DFT results

1. Co<sub>3</sub>Ag (11-20) [#187], 7.7 Å thick layer: HSE06 (remark: doubtful) electron work function 4.1 eV